Simulation summary

formula, space group, method, lowest Γ-point phonon frequency excluding acoustic modes (imaginary reported as negative) [cm^-1], basal-plane resistivity due to electron-phonon scattering at room temperature [micro-ohm cm], c-axis ρe-ph at room temperature [micro-ohm cm], λe-ph, electronic mean free path ℓ at room temperature [nm]
Pt₂Zn₂Si, No. 164, DFT (PBEsol), 111.1, 10.95, 19.79, 0.424, 8.967